First-principles data

We ran HSE on ZnPbGe4N2 [P-6m2] (remark: doubtful: it includes the strain energy of another functional's geometry) and found that its ΔH_f is 0.47 eV/atom. We ran RPA@r²SCAN on hexagonal tungsten carbide [No. 194] and found that its ΔH_f is 0.00 eV/atom. Experiment gives WC (P-6m2) a formation enthalpy of -38.07 kJ/mol (298 K). We ran GGA-PBEsol on trigonal GaGeP [No. 156] and found that its ΔH_f is -0.24 eV/atom. When orthorhombic Li2HgSnS2Se2 [No. 42] is calculated with r²SCAN, the ΔH_f is -0.84 eV/atom. We ran GGA-PBEsol on tetragonal K2SrSb2O7 [No. 139] and found that its ΔH_f is -1.92 eV/atom. When triclinic Sb2S7 [No. 2] is calculated with SG4 (remark: doubtful: it includes the strain energy of another functional's geometry), the ΔH_f is 0.05 eV/atom. We ran GGA-PBEsol on LaSb [P4/mmm] and found that its ΔH_f is -1.08 eV/atom. In experiments on LaSb (NaCl type, Fm-3m), the formation enthalpy is -1.54 eV/atom. We ran GGA-PBEsol on tetragonal Au2AgSb [No. 123] and found that its ΔH_f is 0.02 eV/atom. When tetragonal Ca2Y2O4IBr [No. 99] is calculated with GGA-PBEsol, the ΔH_f is -2.96 eV/atom. When MgCu2I4 [I-42m] is calculated with LDA, the ΔH_f is -0.79 eV/atom. When rhombohedral HgTlN3O6 [No. 146] is calculated with vdW-DF-cx (remark: doubtful: it includes the strain energy of another functional's geometry), the ΔH_f is -0.51 eV/atom. When tetragonal Pb4GeTe5 [No. 79] is calculated with LDA (remark: doubtful: it includes the strain energy of another functional's geometry), the ΔH_f is -0.29 eV/atom. When tetragonal Cs3RbS2 [No. 115] is calculated with optB88-vdW, the ΔH_f is -1.23 eV/atom. When tetragonal Ta7Ru [No. 139] is calculated with r²SCAN, the ΔH_f is -0.15 eV/atom. We ran MACE-MPA-0 (machine-learned potential) on orthorhombic Y3Ni4Pb4 [No. 71] and found that its ΔH_f is -0.30 eV/atom. When Cu3NbSeTe3 [R3m] is calculated with MACE-MPA-0+D3(BJ) (machine-learned potential), the ΔH_f is -0.26 eV/atom. When orthorhombic Ni7Ge [No. 25] is calculated with AM05 (remark: doubtful: it includes the strain energy of another functional's geometry), the ΔH_f is -0.14 eV/atom. We ran HSE on cubic Ru7Co [No. 225] and found that its ΔH_f is 0.30 eV/atom. We ran SOGGA on rhombohedral HgIn4As4S [No. 160] and found that its ΔH_f is -0.16 eV/atom. We ran optB88-vdW on tetragonal Ba2HgMoO6 [No. 87] (remark: doubtful: it includes the strain energy of another functional's geometry) and found that its ΔH_f is -2.52 eV/atom. When tetragonal Ag5Li4 [No. 139] is calculated with r²SCAN, the ΔH_f is -0.04 eV/atom. We ran GGA-PBEsol on Zn2AgGaSe4 [Amm2] and found that its ΔH_f is -0.46 eV/atom. When Ba2HgSe2F2 [P-4m2] is calculated with r²SCAN, the ΔH_f is -2.58 eV/atom. We ran HSE on orthorhombic Ni5Al3 [No. 65] (remark: doubtful: it includes the strain energy of another functional's geometry) and found that its ΔH_f is -0.60 eV/atom. We ran HSE on tetragonal Rh2CoAs [No. 139] and found that its ΔH_f is -0.50 eV/atom. We ran optPBE-vdW on Co4Ga3Ge [R3] (remark: doubtful: it includes the strain energy of another functional's geometry) and found that its ΔH_f is -0.17 eV/atom. When monoclinic Cd2Ta3O8 [No. 12] is calculated with LDA, the ΔH_f is -2.46 eV/atom. When tetragonal cesium tetrabromomanganate(II) [No. 139] is calculated with MACE-MPA-0 (machine-learned potential) (remark: not the ground state), the ΔH_f is -1.55 eV/atom. We ran PET-OMat-S (machine-learned potential) on CuAu-type copper gallium sulfide and found that its ΔH_f is -0.58 eV/atom. When trigonal TiAg4Cu5 [No. 156] is calculated with r²SCAN, the ΔH_f is 0.13 eV/atom. We ran mBEEF on trigonal Sc2MnCo3 [No. 164] (remark: doubtful: it includes the strain energy of another functional's geometry) and found that its ΔH_f is -0.32 eV/atom. When rhombohedral NaSbTe2 [No. 160] is calculated with RPA@r²SCAN (remark: doubtful: it includes the strain energy of another functional's geometry), the ΔH_f is -0.50 eV/atom.